DFT results

## amorphous In-Ga-Zn-O (In:Ga:Zn = 3:1:2), O atom (bonded to 3 In and 1 Ga; 2.97 Å from the defect) at an O vacancy with one H 4.4 Å away (charge -1; as H on metal; the missing O was bonded to 3 In; the metals nearest to the vacant site are In at 1.5 Å, In at 2.2 Å, Ga at 2.5 Å, In at 2.7 Å and In at 3.5 Å)
LAK on r2SCAN geometries results
remark: such values missed their lab check; a learned potential made the glass; it may ionize in a larger cell; metals trap two of the electrons, and in HSE06 such forms are almost never as stable as charge +1; includes a lasting rearrangement of the glass
¹⁷O NMR quadrupolar coupling parameter C_Q: 2.51 MHz

## wurtzite GaN in P63mc, In on Ga's site next to a vacancy of Ga, net spin 2 μB at charge +1 and 3 μB at charge 0
DD-r2SCAN results
remark: the same atoms are lower as another defect; may be a broken-symmetry spin state; the spin is unsure
donor level (1+/0) above Ev: 1.00 eV
donor level (1+/0) below Ec: 2.69 eV

## unsupported monolayer h-BN, one impact of a neutral 25 eV Cl atom, polar angle 0°, impact parameter 0.71 Å relative to the outermost B and 0.73 Å relative to the outermost N, 0 K, depth referenced to the highest host atom (negative above)
r2SCAN molecular dynamics results
remark: one trajectory, not a mean
lattice kinetic energy of the slab at time 0.8 fs: 0.00 eV
lattice kinetic energy of the slab at time 6.1 fs: 0.01 eV
lattice kinetic energy of the slab at time 11.5 fs: 0.05 eV
lattice kinetic energy of the slab at time 16.9 fs: 0.38 eV
lattice kinetic energy of the slab at time 22 fs: 4.45 eV
lattice kinetic energy of the slab at time 25.2 fs: 10.67 eV

## amorphous In-Ga-Zn-O (In:Ga:Zn = 2:3:1), O atom (of a hydroxyl; neighbours Ga at 1.87 Å (which has 4 O), In at 2.19 Å (6 O); H at 0.989 Å; 0.99 Å from the defect) at interstitial H (charge -1; as a hydroxyl; nearest metals Ga at 2.5 Å, In at 2.7 Å, In at 2.8 Å, In at 3.0 Å and Ga at 3.0 Å)
LAK ΔSCF on r2SCAN geometries results
remark: a learned potential made the glass; it may ionize in a larger cell; metals trap two of the electrons, and in HSE06 such forms are almost never as stable as charge +1; without the cell's charged background, about 0.2 eV higher per unit of positive charge
O 1s core-level shift (CLS) from the mean O binding energy in the pristine film: 0.77 eV

## amorphous In-Ga-Zn-O (In:Ga:Zn = 3:2:1), O atom (bonded to 2 In and 1 Ga at 1.82 to 2.33 Å), melt-quench model no. 5, without defects
LAK on r2SCAN geometries results
remark: such values missed their lab check; a learned potential made the glass
¹⁷O NMR quadrupolar coupling parameter C_Q: 5.09 MHz

## wurtzite ZnO with Na on 8.33% of the cation sites and Sc on 8.33% of the cation sites, stress-free, one quasi-random Zn40Na4Sc4O48 cell, uniform polarization reversal through the layered hexagonal structure
PBEsol results
remark: not checked against measurements
ferroelectric switching energy barrier: 64.1 meV per formula unit
energy of the polarization-reversed state with respect to the starting state, for a fixed dopant arrangement: 10.2 meV per formula unit
c-axis spontaneous polarization, half the polarization change on switching: 78.7 μC/cm2

## Si–C bond oxidation by H₂SO₅ in aqueous solution for the Si(OH)F₂-CH₃ cluster model of low-k organosilicate glass, microsolvated by 3 additional waters, 1 M etchant with its components preassociated, oxidation via a stepwise route
r2SCAN-D4/SMD//B3LYP-D4 results
remark: this method missed its lab check; the change with temperature is unreliable; B3LYP-D4 and ωB97M-V disagree, so the saddle may be misplaced
log10 k (Eyring, per bond, k in s⁻¹, 80 °C, 1 M preassociated etchant): -0.5
log10 k (Eyring, per bond, k in s⁻¹, 130 °C, 1 M preassociated etchant): 0.0

## α-aluminum oxide in R3̄c, Cl(O)-Si(Al) associate, lowest formation energy configuration for each q
HSE06 results
remark: the supercell may bias an open shell's anisotropy; not checked against measurements
biaxial strain coefficient of the formation energy ((001) plane, tensile strain positive) in charge state -1, Fermi energy at the valence-band maximum: -736 meV/%
dE_f/dε for uniaxial stress ∥ [100] (ε > 0 in tension, q = -1, EF = E_VBM, min. over orientations): -319 meV/%
formation energy change per unit tensile strain under [100] uniaxial stress, highest value over orientations, q = -1, EF at the valence band maximum: -203 meV/%

## HfZrO4 in P-1, interstitial Ag, an ordered alloy
r2SCAN results
remark: the spin is unsure; a lower state may be missing
number of unpaired spins in charge state +3: 0.0
number of unpaired spins in charge state +2: 1
number of unpaired spins in charge state +1: 0.0
number of unpaired spins in charge state -1: 0.0
local magnetic moment on the Ag atom in charge state +2, within its PAW sphere: 0.37 μ_B

## baddeleyite (zirconium dioxide), F(O)-Si(Zr) associate, charge 0, spin 1/2, on the O site with 4 Zr at a mean 2.21 Å, about C1 symmetry, nucleus: O with 1 Si at 1.67 Å and 2 Zr at 2.13 to 2.20 Å, 1.67 Å from the atom with the most spin
HSE06 results
remark: this charge is never the stable one
oxygen-17 hyperfine interaction tensor eigenvalue closest to zero: -44.7 MHz
¹⁷O HFC principal value Aii (second largest in magnitude): -45.6 MHz
principal component of A(¹⁷O) with the largest absolute value: -75.4 MHz
A_iso^core(¹⁷O): 7.25 MHz

## vitreous GeS₂, reaction Ge-S + H2S → Ge-SH + H-S of one molecule with one Ge-S bond, after reaction, site: 2.42 Å Ge–S bond selected for low product energy, Ge coordinated by 2 S, leaving S by 2 Ge, angle to the bond 89°
r2SCAN+rVV10 results
remark: a learned potential made the glass; other bonds change too; the search may have missed a lower form
r(Ge_attacked–S_leaving): 5.40 angstrom
Ge···S separation of the attacked centre and the guest molecule's S: 2.29 angstrom
distance between the S of the molecule and the transferred H: 4.60 angstrom
S···H distance (leaving atom to transferred atom): 1.36 angstrom

## interstitial-type F defect near the boundary of non-crystalline Al₂O₃ on non-crystalline InGaZn₄O₇, d = 3.7 Å from interface 1 into a-Al₂O₃, bonding: 1 Al (q = +1), 2 Al (q = -1)
TASK results
remark: one site in one model; one charge is only metastable; the glass itself may hold the carrier; the same calculation in HSE06 missed its lab check
Fermi level above the amorphous InGaZn₄O₇ VBM at which charge states 0 and -1 have equal formation energy: -0.33 eV

## hydroxylated β-Ga2O3(010), with 5.8 terminal OH and 5.8 bridging OH per nm², reaction O-In(NMe2)2* + H2O → O-In(NMe2)(OH)* + HNMe2 (co-reactant's ligand exchange; following O-H* + In(NMe2)3 → O-In(NMe2)2* + HNMe2; the grafted In is bonded to one O and two OH of the surface), 1.37 nm² cell
r2SCAN+rVV10 results
remark: this method missed its lab check on barriers; a barrierless path may exist; a higher saddle may lie on the way; the saddle covers only a later part of the step; the saddle covers only part of the step
barrier for the back reaction of the adsorbed products: 0.01 eV

## bare CoSi2(111), ending in a Si-Co-Si trilayer, surface Co atom (bonded to 7 Si, and to Cl of the adsorbate; 0.4 Å below the adsorbate-free surface's top heavy atom) beside intact adsorbed WOCl4, coverage 0.91 per nm²
r2SCAN ΔSCF on r2SCAN+rVV10 geometries results
remark: its lab check passed, but had no case like this; partly dissociated, with a bond stretched by over 18%; its calibration, in a metal, may not carry over; at best metastable, as a reacted form is lower
Co 2p3/2 binding energy (referenced to the Fermi level, calibrated to one measured line): 778.27 eV

## amorphous InGaZnO₄ with a surface OH density of 6.9 nm⁻², band of the antisymmetric Si-C stretch of CH3 bonded to Si (mixed with the rock of CH3 bonded to Si; skeletal bend at Si bonded to two C and two O; one mode per cell) at the reacting site after the step O-H* + O-SiMe2(NMe2)* → (O)2SiMe2* + HNMe2 (earlier: SiMe2(NMe2)2 binds at O-H and loses NMe2 as HNMe2), lateral cell size 1.2 nm²
r2SCAN+rVV10 results
remark: not checked against measurements; one small patch, and a learned potential made the glass; the product may have lower forms
infrared intensity I⊥ (per cell, field perpendicular to the surface plane): 33 km/mol

## bare (0001)-oriented ruthenium surface, C atom (bonded to 3 H and C; one of 6 alike) of intact adsorbed 2,2,6,6-tetramethyl-3,5-heptanedione (enol), coverage = 0.63/nm2
PBEsol ΔSCF on r2SCAN+rVV10 geometries results
remark: not checked against measurements
core-level C 1s binding-energy shift (relative to C bonded to 3 H and C in gaseous Hthd, a mean over 6 such atoms, after adding the adsorbate-free surface's work function): -1.29 eV